DFT results

An O atom (bonded to 1 In and 3 Zn; 2.86 Å from the defect) at interstitial H (charge -1; as a hydroxyl; nearest metals Zn at 2.4 Å, Zn at 2.7 Å, Zn at 2.7 Å, In at 2.8 Å and In at 2.9 Å) in amorphous In-Zn-O with In:Zn = 1:3 was studied in r²SCAN (remark: such values missed their lab check; a learned potential made the glass; it may ionize in a larger cell; metals trap two of the electrons, and in HSE06 such forms are almost never as stable as charge +1; includes a lasting rearrangement of the glass), where its electric quadrupole coupling constant C_Q of the O-17 nucleus equals 1.86 MHz and its quadrupolar asymmetry parameter η_Q equals 0.87. Within r2SCAN+rVV10, the band of the antisymmetric Si-O stretch of O bonded to two Si (one mode per cell) at the reacting site after the step Si-O-H* + HfCl4 → Si-O-HfCl3* + HCl (earlier: SiCl4 binds at O-H and loses Cl as HCl, then H2O replaces the grafted group's Cl with OH, releasing HCl (three times)) on α-cristobalite SiO2(101) with a single-silanol density of 4.9 nm⁻² (supercell cross-section 1.6 nm²) (remark: not checked against measurements; the product may have lower forms) is found to have an I_IR per cell (E ⊥ surface) of 270 km/mol. the reaction MoCp2Cl2(g) + 5/3 O2(g) → Mo(s) + 4/3 CpH(g) + 10/3 CO(g) + 2 HCl(g) was studied in optB88-vdW//rev-vdW-DF2 (remark: this method missed its lab check, putting depositions too far uphill), where its ΔE_elec of reaction equals -1.83 eV, its free energy of reaction, ΔG_r, at 200 °C and a partial pressure of 1 bar for each gas equals -5.34 eV, its free energy of reaction, ΔG_r, at 300 °C and a partial pressure of 1 bar for each gas equals -5.98 eV and its free energy of reaction, ΔG_r, at 400 °C and a partial pressure of 1 bar for each gas equals -6.62 eV. Within DD-PBE0 on HSE06 geometries, cobalt at the lanthanum position (Co_La) in hexagonal La2O3 (charge +2, spin 3, about Cs symmetry, nucleus: La with 7 O at 2.32 to 2.77 Å, 3.38 Å from the atom with the most spin, mean of 2 alike) (remark: a lower, rearranged state exists) is found to have a ∫(ρ↑ − ρ↓) dV over the atom's Voronoi cell of -0.001 electrons. MgCp2 adsorbed on hydroxylated bixbyite In2O3(111), with 3.4 bridging OH per nm² (0.56 intact molecules per nm²) was studied in ωB97M-V//r2SCAN+rVV10 (remark: not checked against measurements; partly dissociated, with a bond stretched by over 18%; a bond of the surface opens), where its adsorption energy E_ads (negative = exothermic) equals -1.49 eV. Within PBEsol ΔSCF on r2SCAN+rVV10 geometries, a C atom (in C2H6Al; bonded to 3 H and Al; one of 2 alike) of the adsorbed product of the step AlMe3 → AlMe2* + Me* on W(110) slab with a p(2×1) array of O adatoms in threefold-coordinated hollows (½ monolayer) (0.88 nm⁻² coverage) (remark: not checked against measurements; the product may have lower forms) is found to have a vacuum-referenced C 1s BE shift (adsorbate-free substrate's work function added) from the vapor-phase AlMe3 value for C with bonds to 3 H and Al of -1.13 eV. Within RPBE on r2SCAN geometries, the recoil ejection of H from the surface of H/Si(100)-(2×1) (1 H per dimer atom) + HCl (1.7 nm⁻²) (T = 0 K, cell area A = 1.18 nm², outward recoil ⊥ surface, H bound to 1 surface Si, height −0.56 Å relative to the topmost atom) (remark: the same calculation in r2SCAN missed its lab check on differences between elements' cohesive energies) is found to have a neutral H removal energy at frozen geometry of 3.34 eV. polar orthorhombic (Pca21) HfO2 with Ce on 12.5% of the cation sites ((001) film at 0% biaxial strain, one quasi-random Hf28Ce4O64 cell, lowest unconstrained path found for polarization reversal in 32 formula units) was studied in r2SCAN+rVV10 (remark: not checked against measurements), where its polarisation switching barrier equals 43.1 meV per formula unit. Within optB88-vdW//rev-vdW-DF2, the reaction Al(CH3)2Cl2* + Cu* → Al(CH3)Cl2* + Cu(CH3)* on Al/Cu-terminated θ-CuAl2(101) (remark: this method puts whole depositions too far uphill) is found to have a reaction energy with each species adsorbed separately of -0.02 eV. An N atom (in C9H16HfN2; bonded to 2 C and Hf, and to Hf of the surface; N-C 1.48 Å, N-Hf 2.23 Å, N-surface Hf 2.44 Å) of the adsorbed product of the step O-Hf(C5H5)(NMe2)2* + O → O-Hf(C5H5)(NMe2)(NMeCH2)* + OH (earlier: HfCp(NMe2)3 binds at O-H and loses NMe2 as HNMe2) on hydroxylated monoclinic HfO2 (-111) facet with 2.3 terminal OH and 2.3 μ-OH groups per nm² (0.76 nm⁻² coverage) was studied in r2SCAN on r2SCAN+rVV10 geometries (remark: the product may have lower forms), where its ground-state QTAIM charge of N equals -1.29 e, its net Bader charge of the core-ionized nitrogen atom, core-hole charge included equals -1.21 e and its adsorbate's uptake of Bader electrons in response to core ionisation (overstates the charge transfer) equals 0.21. interstitial O near the interface of amorphous Al2O3 on amorphous SiO2 (0.7 Å into the amorphous SiO2 from interface 2, bonded to 1 Al + 1 Si at charge +1, bonded to 1 Al + 1 Si at charge -2) was studied in HSE (remark: one site in one model; the defect moves or rebonds away from this site; its depth differs with its charge), where its total spin moment in charge state -1 equals 1 Bohr magnetons, its d_min of the O atom (bond to Si, q = -1) equals 1.614 Å, its IAO charge of the O atom, charge state -1 equals -0.76 e and its largest Hirshfeld atomic magnetic moment, on O, in charge state -1 equals 0.53 Bohr magnetons. The recoil ejection of SiCl from the surface of (100)-oriented Si0.5Ge0.5 (2×1 surface reconstruction, termination of 1 Cl/dimer atom) (single-trajectory result for a 8.721 eV outward normal recoil of the whole SiCl group, 2 Si-Si and 1 Si-Ge bonds to the surface, Si 2.10 Å below the highest atom, 1.22 nm² cell at 0 K) was studied in r2SCAN molecular dynamics, where its increase in potential energy at t = 10.03 fs equals 0.89 eV, its increase in potential energy at t = 21 fs equals 2.62 eV, its increase in potential energy at t = 35.45 fs equals 4.50 eV, its increase in potential energy at t = 53.68 fs equals 5.56 eV, its increase in potential energy at t = 72.28 fs equals 5.76 eV and its increase in potential energy at t = 94.2 fs equals 6.25 eV. Within r²SCAN, the germanium-nitrogen pair (Ge_Ga–N_O) in monoclinic Ga2O3 (ground-state structure at each charge state q) (remark: not checked against measurements) is found to have a charge-state +1 relaxation volume, Fermi level pinned to the valence band edge of 0.8 Å3 and a defect relaxation volume in charge state +1 at E_F = E_CBM of 8.0 Å3. Within r2SCAN+rVV10, an isolated Ta atom adsorbed at the B-type ledge of Hf(0001) (triangular microfacet geometry) (remark: this method missed its lab check on metal adatoms; the adatom is metastable, as it's lower once it enters or rearranges the surface; the slab's magnetism may be an artefact) is found to have an adsorption energy at the base of the step, with respect to an isolated atom (negative means binding) of -7.035 eV. Within r²SCAN, In at the [001] Σ13 (510) symmetric tilt grain boundary in fcc Cu (solute swapped for a Cu atom 2.2 Å from the plane of the boundary, one per 0.98 nm² of boundary area) (remark: this method missed its lab check) is found to have a segregation energy from substitutional solution in bulk copper (negative when the solute is bound) of -0.38 eV. Within r²SCAN, phosphorus at the oxygen position (P_O) in rhombohedral BaTiO3 is found to have a shortest P–Ti bond length, q = -1 of 2.21 Å and a distance of the P atom from the lattice site, charge -1 of 0.04 Å.